| Formula | Case | Theory | Remark | Result |
|---|---|---|---|---|
| reaction ZrCl2Br2⁺(g) → ZrClBr2⁺(g) + Cl(g) | - | ωB97M-V//ωB97X-D3(BJ) | not checked against measurements | fragmentation energy at 0 K 2.18 eV |
| wurtzite ZnO with Mg on 16.7% of the cation sites | (0001) film at +1% biaxial strain, one quasi-random Zn40Mg8O48 cell, single domain | r²SCAN+rVV10 | this method missed its lab check | out-of-plane d33,f of a substrate-clamped film 8.18 pm/V |
| Ca-Nb co-doped wurtzite GaN with 33.3% Ca and 16.7% Nb on the cation sites | cell and ions relaxed to zero stress, single Ga24Ca16Nb8N48 SQS cell | DFT-PBEsol | not checked against measurements | a-axis lattice parameter 3.461 angstrom; lattice constant c 5.326 angstrom |
| amorphous Al2O3 surface bearing 7.2 OH groups per nm² | reaction [C2H3O2]* + Mo(MeCp)(CO)2(NO) → [C2H3O2]Mo(MeCp)(CO)(NO)* + CO (Mo(MeCp)(CO)2(NO) = dicarbonyl(methylcyclopentadienyl)(nitrosyl)molybdenum) at a full inhibitor layer of acetic acid (bound by AcOH + OH* → C2H3O2* + H2O; 5.4 per nm²), at a gas pressure of 10 Pa, in a 1.11 nm² simulation cell | transition-state theory on HSE06-D3(BJ)//r²SCAN+rVV10 | not checked against measurements; from a constrained structure, not a true saddle; one patch of a glass that a learned potential made; the reference layer relaxed to a lower form; the slab has a lower form; with estimated vibrations | common logarithm of the net per-site reaction rate in s⁻¹ at 150 °C, competition from other reactions ignored -15.2; common logarithm of the net per-site reaction rate in s⁻¹ at 250 °C, competition from other reactions ignored -12.7; common logarithm of the net per-site reaction rate in s⁻¹ at 350 °C, competition from other reactions ignored -11.0 |